Computed values

BaSrHfTiO$_6$ in Pmm2, orthorhombic by DFT-LDA → length of lattice vector a 5.626 angstrom, cell parameter along the b axis 5.630 angstrom, c-axis lattice parameter 4.056 angstrom, calculated density 7.074 g/cm3, ⟨d$_{NN}$⟩ 2.095 angstrom
VAsH in P3m1, trigonal by PBE+D2 → DOS within ~0.2 eV of E$_F$ 0.568 states/eV per atom
SrCu3Ru4O12 in Im-3 by vdW-DF-C09 → DOS within ~0.4 eV of E$_F$ 0.779 states/eV per atom, max. atomic spin moment m$_s$ 0.001 Bohr magnetons
La$_4$Y$_2$O$_9$ in C2/m, monoclinic by GGA-PBEsol → harmonic mean of the directional hole effective masses 1.769 m_e